Li7O2BrCl2 [I4/mmm] was studied in r2SCAN meta-GGA, where its high-frequency dielectric constant equals 3.04, its minimum optical phonon frequency at q = 0 equals 86 1/cm, its highest Γ-point phonon frequency including LO–TO splitting equals 624 1/cm, its frequency of the softest polar mode equals 86 1/cm and its Δn(0) equals 1.32. Within r2SCAN meta-GGA, tetragonal PdCs2I6 [#139] is found to have a high-frequency dielectric constant of 8.34. Within r2SCAN meta-GGA, NaTbSiO4 [Pnma] is found to have a high-frequency dielectric constant of 2.89, a frequency of the lowest-lying optical mode of 69 1/cm, a highest Γ-point phonon frequency including LO–TO splitting of 1060 1/cm and a negative-permittivity bandwidth in the 770–1250 cm⁻¹ range of 0 1/cm. monoclinic AuNaS2 [#12] was studied in r2SCAN meta-GGA, where its high-frequency dielectric constant equals 7.03.